First-principles data

Q: What does r²SCAN give for a Zn atom (bonded to 4 O; 2.98 Å from the defect) at an O vacancy holding two H (charge +2; as one H on metal and a hydroxyl; the missing O was bonded to 2 Ga and 1 Zn; nearest metals Ga at 1.7 Å, Zn at 1.9 Å, Ga at 2.5 Å, Ga at 3.1 Å and In at 3.5 Å) in In-Ga-Zn oxide (amorphous, 1:3:2 metal atomic ratio) (remark: not checked against measurements; a learned potential made the glass; without the cell's charged background, about 0.2 eV higher per unit of positive charge; with the core hole its sign may differ)?
A: The initial-state Zn 1s core-level binding energy shift relative to the Zn average in the defect-free film is 0.07 eV and the initial-state zinc 1s core-electron binding energy minus that of the same atom without the defect is 0.76 eV.

Q: What does r²SCAN give for Li13 Sn5 in P-3m1, #164 (r2SCAN structure)?
A: The specific Sharvin conductance, (0001) plane is 0.208 ×10¹⁵ S/m², the specific Sharvin conductance, (10-10) plane is 0.333 ×10¹⁵ S/m², the specific Sharvin conductance, (11-20) plane is 0.329 ×10¹⁵ S/m² and the specific Sharvin conductance, (10-11) plane is 0.324 ×10¹⁵ S/m².

Q: What does ωB97X-D3(BJ) give for gaseous SiCl2(PMe3)⁺ (doublet, cation of: dichloro(trimethylphosphine)silicon)?
A: The Hirshfeld charge on Si is 0.31 e, the net charge on each Cl atom from Hirshfeld population analysis is -0.03 e, the Hirshfeld charge on the trimethylphosphine ligand is 0.74 e, the Hirshfeld spin population ρ_spin(Si) is 0.66, the Hirshfeld spin population on each Cl atom is 0.11 and the net spin population on the trimethylphosphane ligand from Hirshfeld partitioning is 0.13.

Q: What does rev-vdW-DF2 with spin-orbit coupling give for monolayer PtS2 on a polar monolayer of α-In2Se3 (2×2 on √3×√3 cells, rotated by 30°, the polar layer strained to fit, the polar layer's dipole towards PtS2, which lies on its fourfold side) (remark: not checked against measurements)?
A: The CB offset of PtS2 measured from the polar layer's CB edge is -0.118 eV and the PtS2 CB edge vs. vacuum below the polar layer is -5.804 eV.

Q: What does r²SCAN give for an O atom (bonded to 2 In, 1 Ga and 1 Zn at 1.88 to 2.25 Å) in amorphous InGaZnO4 of low density (4.75 g/cm³) (defect-free, quenched sample 7) (remark: such values missed their lab check; a learned potential made the glass)?
A: The ¹⁷O quadrupole coupling C_Q (eQV_zz/h) is -2.05 MHz and the electric field gradient asymmetry parameter is 0.63.

Task: estimate the HSE06 on r2SCAN geometries result for Ge (Fd-3m) with Si on 1.85% of the Ge sites (8.1×10²⁰ cm⁻³) (periodic array of neutral dopants, at the undoped r2SCAN lattice, no spin-orbit coupling, conduction band edge taken at L) (remark: not checked against measurements).
Answer: Γ-valley energy relative to the conduction band minimum in the undoped host -0.035 eV, doping shift ΔE_Γ − ΔE_c of the CB valley at Γ relative to the band edge 0.017 eV, E_c(0.81 ΓX) − E_CBM in the undoped host 0.318 eV and Δ-valley shift with respect to the CB edge due to doping (valley at 0.81 of Γ→X) -0.016 eV

Q: What does r²SCAN give for a nearest-neighbor B_Si–Cu_i pair in diamond cubic silicon in Fd-3m, #227 (in its lowest form at each charge)?
A: The Ω_rel at q = 0 is -10.8 Å^3, the formation energy sensitivity to equibiaxial tensile strain in the (001) plane for the defect with charge 0, ∂E_form/∂ε is 82 meV/%, the lowest slope of formation energy vs. tensile strain among defect orientations, uniaxial stress along [110], charge 0 is 34 meV/% and the strain sensitivity of the defect formation energy under [110] uniaxial tensile stress, signed maximum over orientations (q = 0) is 43 meV/%.

Task: estimate the r2SCAN+rVV10 with HSE06 band edges + a polaron self-interaction correction result for Ga_Ge in cristobalite-like germanium diselenide in I-42d, #122 (remark: may be too deep; a charge may not be stable; this method missed its lab check).
Answer: (0/-) level relative to the valence band maximum 0.42 eV and (0/-) level's depth below the conduction band minimum 1.96 eV

Q: What does scalar-relativistic LDA give for the strontium–ruthenium neutral-atom pair in isolation (lowest electronic state found, relative to the separate atoms) (remark: not checked against measurements; the basis may hold a barely bound electron too tightly)?
A: The interaction potential at an internuclear distance of 0.4 Å is 4843.3 eV.

Task: estimate the r2SCAN+rVV10 with HSE06 band edges result for I on S's site in 2H-WS2 in P63/mmc (with the pure elements as reservoirs) (remark: not converged with the cell's size; not checked against measurements).
Answer: midgap formation energy 2.73 eV and q minimizing the formation energy E_f(q) at E_F = E_g/2 above the VBM 1 e

Task: estimate the rev-vdW-DF2 result for CH3CCCCH3(ads) → CH3CC(ads) + CH3C(ads) on mixed-terminated (Al/Ni) NiAl(110) (remark: not checked against measurements).
Answer: surface reaction energy ΔE, each adsorbate in its own cell 0.30 eV

Task: estimate the ωB97X-D3(BJ) result for gaseous BBr2I⁺ (doublet, cation of: dibromoiodoborane).
Answer: Hirshfeld charge on B 0.12 e, minimum Hirshfeld atomic charge q(Br) 0.16 e, max. Hirshfeld charge on one Br atom 0.22 e, Hirshfeld charge on I 0.51 e, Hirshfeld spin population ρ_spin(B) 0.01 and lowest spin population on an individual bromine atom from Hirshfeld analysis 0.00

Q: What does RPBE give for the fcc Cu(111) / melt-quenched TiN (≈ 10 Å) / fcc Cu(111) trilayer (the lowest in energy of 3 small samples, listed from the bottom up, close-packed rows parallel, the two leads aligned) (remark: the same calculation in r2SCAN missed its lab check; a learned potential made the glass)?
A: The rigid W_sep at the weakest rigid cut is 1.53 J/m², the relaxed work of separation at the weakest unrelaxed cut is 1.01 J/m², the rigid work of adhesion of the bottom Cu/TiN interface is 1.53 J/m² and the rigid-cut work of separation, TiN/upper Cu is 1.67 J/m².

Q: What does RPBE//r2SCAN+rVV10 give for the reaction O-Hf(NEtMe)3* + Me2NNH2 → O-Hf(NEtMe)2(NHNMe2)* + HNEtMe (co-reactant's ligand exchange; following O-H* + Hf(NEtMe)4 → O-Hf(NEtMe)3* + HNEtMe; the grafted Hf is bonded to one O and one OH of the surface) on α-cristobalite SiO2(101) surface with a single-silanol density of 4.9 nm⁻² (1.63 nm² cell) (remark: r2SCAN+rVV10 missed its lab check on barriers; a higher saddle may lie on the way; a lower path may exist)?
A: The ΔE‡ (from the adsorbed state) is 1.79 eV, the E_TS relative to separated reactants is 1.77 eV and the reverse activation energy from the adsorbed products is 0.37 eV.

Task: estimate the r2SCAN-D4//ωB97X-D3(BJ) result for the electron-induced fragmentation of a free W(NH2) molecule into a singly charged tungsten cation, neutral NH2 and 2 outgoing electrons (remark: not checked against measurements; a ground state's spin is unsure).
Answer: thermodynamic threshold energy at 0 K 11.23 eV

Task: estimate the one-shot HSE06 on r2SCAN+rVV10 orbitals and geometries result for a free-standing (100) film of 4 cation layers cut from body-centred tetragonal (P42/mnm) AlN (indexed on a 5.3 × 5.3 × 3.1 Å cell, bare) (remark: not checked against measurements; the k-mesh can miss a band edge).
Answer: E_vac − E_CBM(bulk) averaged over both faces 1.53 eV

Q: What does RPBE//rev-vdW-DF2 give for TaBr4 adsorbed on the (110) facet of Al3Ta with Al as the terminating layer (remark: the same calculation in rev-vdW-DF2 missed its lab check)?
A: The adsorption energy E_ads (negative = bound) is -1.93 eV and the formation energy E_f with respect to solid tantalum and gaseous HBr and H2 is -4.38 eV.

Task: estimate the detailed balance with unit sticking on RPBE//rev-vdW-DF2 result for MoF4 adsorbed on the (110) facet of Mo3Si with Si as the terminating layer (remark: the same calculation in rev-vdW-DF2 missed its lab check on binding energies; a bond is so stretched that an adsorbate may be little more than its pieces).
Answer: log10(k_d/s⁻¹) for desorption at 200 °C -2.3, log10(k_d/s⁻¹) for desorption at 300 °C 1.4 and log10(k_d/s⁻¹) for desorption at 400 °C 4.0

Q: What does CCSD(T)//ωB97X-D3(BJ) give for dissociative electron attachment to gas-phase SnH3(NCO) yielding SnH2(NCO)⁻ + H (remark: not checked against measurements)?
A: The thermodynamic threshold energy at 0 K is 0.44 eV.

Task: estimate the ωB97M-V//ωB97X-D3(BJ) result for gas-phase fragmentation of the POCl⁻ anion to Cl⁻ and neutral PO (remark: not checked against measurements).
Answer: fragmentation energy at 0 K 1.52 eV

Task: estimate the HSE06 on r2SCAN geometries result for an O atom (neighbours Ga at 1.85 Å (which has 5 O), Ga at 1.88 Å (4 O), Ga at 1.90 Å (4 O); 2.42 Å from the defect) at an O vacancy holding one H (charge -1; as H on metal; the missing O was bonded to 4 Ga; nearest metals Ga at 1.9 Å, Ga at 2.1 Å, Ga at 2.2 Å, Ga at 2.3 Å and Ga at 3.2 Å) in Ga2O3 (amorphous) (remark: such values missed their lab check; a learned potential made the glass; metals trap two of the electrons, and in HSE06 such forms are almost never as stable as charge +1).
Answer: ¹⁷O quadrupole coupling C_Q (eQV_zz/h) 7.52 MHz and electric field gradient asymmetry parameter 0.13

Q: What does r2SCAN+rVV10 give for CO adsorbate on a hydroxylated α-Al2O3(0001) surface with a bridging OH coverage of 15.3 per nm² (coverage 0.73 per nm², intact)?
A: The adsorption-induced deformation energy of the surface is 0.00 eV, the ΔE_def of the adsorbate is 0.00 eV, the interaction energy (E_int) of the distorted fragments, adsorbate and surface is -0.23 eV, the E_ads,nl (nonlocal dispersion part of the adsorption energy) is -0.10 eV, the ΔZPE_ads is 0.03 eV and the highest harmonic wavenumber of the adsorbate is 2173 cm-1.

Task: estimate the harmonic transition-state theory on rev-vdW-DF2 result for the reaction CHCHCHCHCH* → CHCHCH* + C2H2* on Si-terminated CoSi2(111) (remark: this method missed its lab check on barriers).
Answer: log10(k_1/s⁻¹), forward step, T = 200 °C 3.6, log10(k_1/s⁻¹), forward step, T = 300 °C 5.2, log10(k_1/s⁻¹), forward step, T = 400 °C 6.4 and 300 °C reverse rate constant per site at unit coverages, log10(k/s⁻¹) 3.7

Task: estimate the optB88-vdW//rev-vdW-DF2 result for the reaction Mo(N(CH3)2)2* + H* → Mo(N(CH3)2)* + HN(CH3)2* on Si-terminated Mo5Si3(110) (remark: the same calculation in rev-vdW-DF2 missed its lab check; the saddle is only one stage's, and another may be higher; DFT didn't follow the whole path).
Answer: E_act vs. separately adsorbed reactants 1.05 eV